Simulation summary

At the r2SCAN+rVV10 level, the reaction Si-H* + Mo(PhEt)2 → Si-Mo(PhEt)(PhEt·H)* (Mo(PhEt)2 = bis(ethylbenzene)molybdenum) on H/Si(100)-(2×1) at one H per dimer atom (simulation cell cross-section 1.18 nm²) (remark: this method missed its lab check on barriers; a lower path may exist; an electron probably moves on adsorption; crowded by its periodic images; the saddle may be that of another motion) shows an activation barrier (from the adsorbed state) of 1.48 eV.